Simulation summary

Within RPBE, grain boundary diffusion of N in bcc Mo along the Σ3(111)[1-10] symmetric tilt boundary (remark: the same calculation in r2SCAN missed its lab check) is found to have an excess energy of N on a substitutional site over the most favorable N configuration there of 1.09 eV and a ΔE(N_i) relative to the most stable N state there of 0.00 eV.
N diffusion in bulk hcp Ti was studied in r²SCAN (remark: this method missed its lab check), where its excess energy of N on a substitutional site over the most favorable N configuration there equals 2.90 eV and its ΔE(N_i) relative to the most stable N state there equals 0.00 eV.